Simulation summary

Compound	System	Theory	Remark	Result
aqueous cleavage of the Si-O bond of Si(OSi(OH)3)2(OH)-OSi(OH)3 (a cluster model of SiO2) by water (helped by H3PO4)	3 extra explicit H2O, [etchant] = 1 M, associative pathway	PBE0-D3(BJ)/SMD//B3LYP-D4	this method missed its lab check; in ωB97M-V/SMD it lies below a neighboring minimum, so is no barrier from that side	Gibbs energy of the second transition state relative to the separated reactants (H transfer, 25 °C) 59.1 kJ/mol
I2/RhSi(011) (MnP-type, b < a < c setting, Si-terminated) with 8.8 Cl/nm² preadsorbed	slab cell with a surface area of 1.58 nm²	RPBE//rev-vdW-DF2	the same calculation in rev-vdW-DF2 missed its lab check on clean surfaces	adsorption energy (negative if bound) 0.62 eV
amorphous indium gallium zinc oxide with an atomic ratio of In:Ga:Zn = 1:1:4	Ga atom (with a share of the trapped electrons; neighbours O at 1.93, 2.01, 2.01 and 2.08 Å; nearest metal Ga at 2.65 Å; 1.6 Å from the defect) at an O vacancy (charge 0; the missing O was bonded to 2 Ga and 2 Zn; nearest metals Ga at 1.5 Å, Ga at 1.6 Å, Zn at 2.5 Å, Zn at 2.8 Å and Zn at 3.3 Å)	r2SCAN ΔSCF	not checked against measurements; a learned potential made the glass; includes a lasting rearrangement of the glass	core-level Ga 2p binding-energy shift (relative to its element's mean in the defect-free film) -0.16 eV
bare (10-10) β-Si3N4	C atom (in CH3; bonded to 3 H, and to Si of the surface; one of 2 alike) of reacted GaMe3 (split into CH3Ga (on N) and 2 × CH3 (on Si)), adsorption density 0.76 nm⁻²	PBEsol ΔSCF on r2SCAN+rVV10 geometries	its lab check passed, but had no case like this; other products may be lower	core-level C 1s binding energy (from the vacuum level of the adsorbate-free surface, calibrated to one measured line) 290.27 eV
TiN(111), with a full layer of O in the places of the next N, and H on one O in three	reacted HfCp(NMe2)3 (turned into C11H24HfN3 (with H from the slab, with no bond to the surface)), coverage 0.62 per nm²	r2SCAN on r2SCAN+rVV10 geometries	an idealized termination; other products may be lower	work function with the adsorbate 2.11 eV
amorphous InGaZnO4 of low density (5.24 g/cm³)	O atom (bonded to 2 In and 1 Ga; 3.21 Å from the defect) at an O vacancy with one H 4.2 Å away (charge -1; as H on metal; the missing O was bonded to 2 In and 1 Zn; the metals nearest to the vacant site are In at 1.6 Å, In at 1.8 Å, Zn at 2.2 Å, Zn at 2.6 Å and In at 3.4 Å)	LAK on r2SCAN geometries	such values missed their lab check; a learned potential made the glass; metals trap two of the electrons, and in HSE06 such forms are almost never as stable as charge +1	quadrupole coupling C_Q of ¹⁷O 3.48 MHz
monoclinic HfO2 (P21/c) (101) surface	in H2O at Δμ = -1.0 eV (reference: free H2O molecule at 0 K), lowest-γ termination found	r2SCAN+rVV10	not checked against measurements	water coverage 7.3 H2O per nm²
MgO (magnesium oxide)	S_{O}, charge +1, spin 1/2, about D2h symmetry, nucleus: O with 6 Mg at 2.10 to 2.14 Å, 3.0 Å from the atom with the most spin, mean of 8 alike	r2SCAN on HSE06 geometries	in a test radical the isotropic part was over 25% off the all-electron value	isotropic ¹⁷O hyperfine coupling a -2.83 MHz; axial ¹⁷O hyperfine coupling b (A∥ = a + 2b) -4.23 MHz
AlN (aluminum nitride)	Ge_{Al}–N_{i} center, charge -1, spin 1/2, about Cs symmetry, nucleus: Al with 4 N at 1.87 to 1.89 Å, 4.94 Å from the atom with the most spin, mean of 2 alike	HSE06	this charge is never the stable one; the isotropic part lacks core polarization	principal ²⁷Al hyperfine value (smallest in size) 14.2 MHz; principal ²⁷Al hyperfine value (middle in size) 14.3 MHz; principal ²⁷Al hyperfine value (largest in size) 16.6 MHz
reaction SiH4(a) + Br(a) → SiH3(a) + HBr(a) on Si-terminated (112) tetragonal MoSi2 precovered to 6.5 Br per nm²	slab cell with a surface area of 1.24 nm²	harmonic transition-state theory on optB88-vdW//rev-vdW-DF2	the same calculation in rev-vdW-DF2 missed its lab check on clean surfaces' barriers; the surface itself rearranges; the layer has a lower arrangement that the search missed; the layer rearranges into a higher form than its reference, and a lower one may exist	log10 of the forward rate constant in s⁻¹ (200 °C, per site at unit coverages) -11.0; log10 of the forward rate constant in s⁻¹ (300 °C, per site at unit coverages) -6.9; log10 of the forward rate constant in s⁻¹ (400 °C, per site at unit coverages) -4.1
reaction Mo(N(CH3)2)4* + H* → Mo(N(CH3)2)3* + HN(CH3)2* on Mo(321) precovered with 10.8 H per nm²	slab cell with a surface area of 1.67 nm²	harmonic transition-state theory on RPBE//rev-vdW-DF2	only an estimate, as no saddle converged; may be too fast, as any rise to the separated fragments isn't counted	log10 of the forward rate constant in s⁻¹ (200 °C, per site at unit coverages) 2.2; log10 of the forward rate constant in s⁻¹ (300 °C, per site at unit coverages) 4.3; log10 of the forward rate constant in s⁻¹ (400 °C, per site at unit coverages) 5.8
gas-phase dissociation TiCl3(hmds) → TiCl2(hmds) + Cl	hmds: bis(trimethylsilyl)amido	PBE0-D3(BJ)//ωB97X-D3(BJ)	not checked against measurements	bond dissociation energy at 0 K 3.90 eV